DFT results

When Sc6P2S3 (C2/m, monoclinic) is calculated with r2SCAN, the 400–700 nm absorption cross section per volume of a sphere in water in the small-particle limit is 28 μm²/μm³ and the 700–1350 nm absorption cross section per volume of a sphere in water in the small-particle limit is 7.7 μm²/μm³.

When Ni2Fe3W(PO4)6 (R3) is calculated with HSE06, the calculated energy band gap is 2.04 eV.

When Gd2(SO4)3 (R-3c) is calculated with r2SCAN, the valence band edge splitting ΔEv between spin channels is 0.02 eV and the opposite-spin conduction band edge above the CBM is 1.53 eV.

We ran r2SCAN+U on K2NiPuO6 (I4/mmm, tetragonal) and found that its formation energy is -1.88 eV per atom.

We ran HSE06 on YbP5 (P2_1, monoclinic) and found that its calculated smallest direct gap is 0.52 eV.

When BaPbGeO4 (P212121) is calculated with r2SCAN, the hull distance is 0.0 meV atom⁻¹, the crystal binding energy relative to isolated atoms is 5.02 eV per atom, the mass density is 6.53 g/cm^3 and the heat of formation with spin-orbit effects included is -2.108 eV per atom.

We ran r2SCAN on TiNb11 (Cmmm) and found that its average Bader volume per Ti atom is 12.1 Å³ and its average Bader volume per Nb atom is 18.5 Å³.

When Rb4P2S6·6H2O (P21/c) is calculated with r2SCAN, the elastic constant C11 is 34.7 GPa, the elastic constant C12 is 11.0 GPa, the elastic constant C13 is 11.6 GPa, the elastic constant C22 is 27.1 GPa, the elastic constant C23 is 9.5 GPa and the elastic constant C33 is 29.8 GPa.

We ran r2SCAN on Ti5Al2C3 MAX phase and found that its intraband plasma frequency is 3.44 eV, its root-mean-square Fermi velocity is 4.40 ×10⁵ m/s, its product of electrical resistivity ρ and carrier mean free path λ is 19.1 ×10⁻¹⁶ Ω m², its minimum plasma frequency is 1.50 eV, its largest intraband plasma frequency is 4.07 eV and its product of bulk resistivity and mean free path (ρ0λ) along the optimal axis is 13.9 ×10⁻¹⁶ Ω m².

When CaAu2S2 (I4_1/amd, tetragonal) is calculated with r2SCAN, the hole effective mass mh* in the (001) plane is 0.48 m₀ and the mh* along c is 1.9 m₀.

When Ba2LaBiO6 (R-3, rhombohedral) is calculated with r2SCAN, the hole effective mass mh* in the (001) plane is 3.6 m₀ and the mh* along c is 3.9 m₀.

When AgMgVCl6 (P-31c, trigonal) is calculated with r2SCAN+U, the hull distance is 8 meV atom⁻¹ and the mass density is 3.23 g/cm^3.

We ran r2SCAN+rVV10 on RbPbAs (P3m1, trigonal) and found that its hull distance is 10 meV atom⁻¹, its crystal binding energy relative to isolated atoms is 2.77 eV per atom, its mass density is 5.86 g/cm^3 and its heat of formation with spin-orbit effects included is -0.428 eV per atom.

When V3Ru (Immm, orthorhombic) is calculated with r2SCAN, the vanadium 3d occupation number per atom is 3.9, the barycentre of the filled part of the V 3d band referenced to the Fermi energy is -1.84 eV, the ruthenium 4d occupation number per atom is 7.3 and the barycentre of the filled part of the Ru 4d band referenced to the Fermi energy is -3.39 eV.

When Ba2BePaS5 (P2_1, monoclinic) is calculated with r2SCAN+rVV10, the closest Be–S contact distance is 1.97 Å, the closest Pa–S contact distance is 2.63 Å and the closest Ba–S contact distance is 3.05 Å.

When C9H11Br2NO2 (P-1, triclinic) is calculated with r2SCAN+rVV10, the carbon 2p occupation number per atom is 2.6, the occupied C 2p band center relative to the valence band maximum is -5.14 eV, the hydrogen 1s occupation number per atom is 0.6, the occupied H 1s band center relative to the valence band maximum is -5.23 eV, the oxygen 2p occupation number per atom is 4.6 and the occupied O 2p band center relative to the valence band maximum is -4.08 eV.

We ran r2SCAN+rVV10 on K3Y2USe6 (C2/m, monoclinic) and found that its net magnetization is 0.25 μB/atom.

We ran r2SCAN+rVV10 on TaS5 (P21/m) and found that its DOS at the Fermi level is 0.27 per eV per atom.

We ran r2SCAN on Fr5OsO6 (C2/m, monoclinic) and found that its closest Os–O contact distance is 1.89 Å and its closest Fr–O contact distance is 2.89 Å.

We ran r2SCAN on LaNi2Pt3 (P6/mmm, hexagonal) and found that its modulus of rigidity is 79.1 GPa, its tensile modulus is 206 GPa, its Poisson's ratio ν is 0.30, its mass density is 13.8 g/cm^3, its B is 171 GPa and its universal anisotropy index (5G_V/GR + KV/KR − 6) is 0.02.

We ran r2SCAN+U+rVV10 on Fr2LiMoBr6 (Fm-3m, cubic) and found that its DOS effective mass md* of the conduction band is 0.99 m₀, its Nc at 300 K is 2.5e+19 cm^-3, its splitting between the lowest CB and the next like-spin CB is 0.30 eV, its effective hole mass is 2.6 m₀, its m*_DOS,h is 3.3 m₀ and its effective density of states in the valence band at 300 K is 1.5e+20 cm^-3.

When A15 Nb3Ga (Pm-3n) is calculated with r2SCAN, the intraband plasma frequency is 4.58 eV, the root-mean-square Fermi velocity is 2.97 ×10⁵ m/s and the product of electrical resistivity ρ and carrier mean free path λ is 7.60 ×10⁻¹⁶ Ω m².

When CsTcBr6 (C2/m, monoclinic) is calculated with r2SCAN+rVV10, the electric field gradient (EFG) Vzz at cesium nuclei is 3.77 ×10²¹ V/m², the cesium electric field gradient (EFG) asymmetry parameter is 0.39, the absolute value of eQV_zz/h at the cesium nucleus is 0.313 MHz, the highest-frequency Cs NQR line is 0.066 MHz, the electric field gradient (EFG) Vzz at technetium nuclei is 2.69 ×10²¹ V/m² and the technetium electric field gradient (EFG) asymmetry parameter is 0.69.

When Na2NpTiS4 (P2/m, monoclinic) is calculated with r2SCAN, the electron effective mass along b is 1.1 m₀ and the a-axis electron effective mass is 2.3 m₀.